Simulation summary

When the (110) surface plane of ordered Ge<sub>0.5</sub>Si<sub>0.5</sub>O<sub>2</sub> (C222<sub>1</sub>, orthorhombic) (film 10.2 angstroms in thickness) is calculated with HSE06@PBE, the electron affinity (EA) is 4.07 eV.
We ran PBEsol on a neutral nickel vacancy (V<sub>Ni</sub>) (next to 2 Fe, 2 Mn, 4 Ni and 4 Pd) in MnFe<sub>2</sub>Pd<sub>3</sub>Ni<sub>6</sub> (Pm, monoclinic) (24-atom cell, chemical potentials of the pure elements) and found that its defect formation energy is 1.60 eV.